DFT results

| Crystal | Case | Method | Remark | Pristine-wall migration barrier for the same area of wall [eV] |
|---|---|---|---|---|
| Pb in place of Ba at the 180° domain wall on (100) in tetragonal BaTiO3 | with a and b clamped to SrTiO3, charge 0, defect at (0, 0, 0) of the non-polar parent's cell, one defect per 65 Å² of wall, wall moving held flat | r²SCAN on r²SCAN+rVV10 geometries | not checked against measurements | 0.337 |
| Ti substituting for Ga at the 180° domain wall on (21-30) in wurtzite GaN | an IDB* with a kink every 2½ cells, whose step moves those kinks, charge +1, one defect per 87 Å² of wall | r²SCAN on r²SCAN+rVV10 geometries | not checked against measurements | 1.135 |